According to HSE06, tetragonal RbMn2AsS (I4mm) has a calculated band gap of 1.60 eV. According to r2SCAN, orthorhombic Rb2CuVS4 (Fddd) has a calculated band gap of 1.45 eV.